| compound | case | functional | remark | piezoelectric constant d33,f of a clamped film (along its normal) [pm/V] |
|---|---|---|---|---|
| polar orthorhombic (Pca21) ZrO₂ with Sc on 6.25% of the cation sites and compensating vacancies on 1.56% of the O sites | (001) thin film under 0% epitaxial strain, equal biaxial, one Zr₃₀Sc₂O₆₃ SQS supercell, single-domain, Cartesian 1 along the longest lattice vector of the polar cell, 3 along +P with fluorite as the zero of polarization | r2SCAN | not checked against measurements | -3.31 |
| polar orthorhombic (Pca21) Hf₀.₅Zr₀.₅O₂ with Y on 6.25% of the cation sites and compensating vacancies on 1.56% of the O sites | (111) thin film under +3% epitaxial strain, equal biaxial, one Hf₁₅Zr₁₅Y₂O₆₃ SQS supercell, single-domain, Cartesian 1 along the longest lattice vector of the polar cell, 3 along +P with fluorite as the zero of polarization | PBEsol | not checked against measurements | 2.72 |
| oxygen-deficient ferroelectric o-phase ZrO₂ (Pca2_1), uncompensated, O-site vacancy fraction 3.12% | (001) film, biaxial misfit strain -2%, Zr₃₂O₆₂ computational cell, one domain, axis 1 longest, P defined relative to fluorite and pointing along axis 3 | PBEsol | not checked against measurements | -3.72 |
| polar orthorhombic (Pca21) Hf0.5Zr0.5O2 with Ti on 6.25% of the cation sites | (111) film at +3% biaxial strain, one quasi-random Hf15Zr15Ti2O64 cell, single domain, axis 1 the long one and 3 along the polarization as counted from fluorite | r2SCAN+rVV10 | not checked against measurements; linear only in small strains; functionals disagree widely | 8.25 |
| wurtzite AlN alloyed with In at 33.3% of the cation sites | (0001) film, equibiaxial strain +1%, one SQS realization (Al₃₂In₁₆N₄₈), single polarization domain | r2SCAN+rVV10 | this method missed its lab check | 4.77 |
| wurtzite GaN with Sc on 41.7% of the cation sites | (0001) film at -1% biaxial strain, one quasi-random Ga28Sc20N48 cell, single domain | LDA | the same calculation in r2SCAN+rVV10 missed its lab check | 7.47 |
| polar orthorhombic (Pca21) ZrO₂ with Er on 6.25% of the cation sites and compensating vacancies on 1.56% of the O sites | (001) thin film under 0% epitaxial strain, equal biaxial, one Zr₃₀Er₂O₆₃ SQS supercell, single-domain, Cartesian 1 along the longest lattice vector of the polar cell, 3 along +P with fluorite as the zero of polarization | r2SCAN+rVV10 | not checked against measurements | -4.04 |
| Pca2₁ HfO₂ with 6.25% Si on the cation sites | (111) thin film under +1% epitaxial strain, equal biaxial, one Hf₃₀Si₂O₆₄ SQS supercell, single-domain, Cartesian 1 along the longest lattice vector of the polar cell, 3 along +P with fluorite as the zero of polarization | r2SCAN | not checked against measurements | -3.63 |